Computed values

Compound, Space group, System, Method, Remark, Surface energy σ [J m⁻²]
orthorhombic MgSiN2, Pna21, "(100) surface, 7.9 Å film", PBE+D3, doubtful: it includes the strain energy of another functional's geometry, 2.3
(100)-oriented ordered In₀.₈Al₀.₂P surface, Imm2, film 4.1 angstroms in thickness, PET-OMAD-S (machine-learned potential), -, 0.6
(112̄0)-oriented ordered In₀.₄Al₀.₆As surface, R3m, film 8.3 angstroms in thickness, GGA-PBEsol, -, 0.6
(112̄0)-oriented SrCuP surface, P6₃/mmc, film 4.1 angstroms in thickness, PET-OMAD-S (machine-learned potential), -, 1.0